Simulation summary

VPbO3Cl (Pnma, No. 62) by r²SCAN+rVV10 -> mean atomic volume 15.6 A^3/atom
BiTlF6 (R-3, No. 148) by r²SCAN+rVV10 -> mean atomic volume 15.7 A^3/atom
NiCsGe (Pnma, No. 62), (001) facet, spin polarisation off by r2SCAN -> γ_surf 0.19 J/m^2
NaPF6 (Fm-3m, No. 225) by G0W0@r²SCAN -> min. E_g^dir (G0W0, r2SCAN start) 13.48 eV, offset of the smallest direct gap above the band gap in G0W0 starting from r2SCAN 0.00 eV
PdLaSi3 (I4mm, No. 107) by r2SCAN -> E_f -0.73 eV per atom
ThSr2C6 (I4/mmm, No. 139) by r²SCAN+rVV10 -> magnetic moment per atom 0.00 μ_B/atom
GaP doped with carbon to 10^17 atoms/cm³ and grown at a temperature of 950 °C (anion share 0) by HSE (33% exact exchange) defect energies in mass action -> log10 of the hole concentration in cm⁻³ 16.98
Mo3NbBa2P4 (P42/mcm, No. 132) by PBE -> E_f -0.74 eV per atom
vacancy-ordered double perovskite HfCs2Cl6 by r²SCAN+rVV10 -> E_f -2.41 eV per atom
VZrAs (P-62m, No. 189) by r2SCAN -> E_f -0.94 eV per atom
10-nm-thick Ba-doped Ga21In15N36 by VASP (HSE06 on PBE+U geometries) -> energy level above the valence-band maximum (VBM) 1.071 eV, barrier to non-radiative electron capture 0.0424 eV, log₁₀ τ_SRH -9.55 s, IQE at 1000 A/cm² 0.644 %
rock-salt CeP, spin polarisation off by r²SCAN+rVV10 -> ρ 5.92 g/cc, E_coh 5.60 eV per atom, DOS at the Fermi level 2.29 per eV per atom; vs lab value: CeP (Fm-3m): density 5.506 g/cm³ (X-ray)